{"formula": "a Ga dangling bond (backed by three N) with added H near the interface of Si3N4 on the polar faces of GaN", "case": "0.6 Å into the GaN from interface 1, the Ga face, (0001), of GaN against Si3N4", "xc": "HISS", "remark": "one site in one model; a lower structure may be missing; the passivant doesn't stay bonded at the defect; a form with H as a separate proton is probably lower; the defect moves or rebonds away from this site; the same calculation in HSE06 missed its lab check", "E(0/-2) − E_V, with E_V of GaN [eV]": 3.73}